Computed values

## HfO2 (monoclinic, P21/c) with an overall Al cation-site occupancy of 12.5%, a compensating O-site vacancy fraction of 3.12% and dopants filling in sequence consecutive cation planes parallel to the polar phase's ac plane, unstrained Hf28Al4O62 supercell
DFT (LDA) results
remark: not checked against measurements
mean optical permittivity: 4.71